Simulation summary

We ran r2SCAN+D3(BJ) on the (110) surface plane of tetragonal CN3Zr4 in P4/mmm (film thickness 11.5 Å) and found that its surface energy is 2.0 J/m2.
We ran DFT-HSE06 on the (110) surface of Ca2Ni3O8 in C2/m (10.0 Å film) and found that its surface energy is 1.1 J/m2.
When the (100) surface plane of tetragonal AuPd3 in I4/mmm (film thickness 3.9 Å) is calculated with DFT-PBEsol, the surface energy is 1.8 J/m2.
We ran DFT-PBEsol on the (100) surface plane of triclinic BaSiTe3 in P-1 (film thickness 16.9 Å) and found that its surface energy is 0.1 J/m2.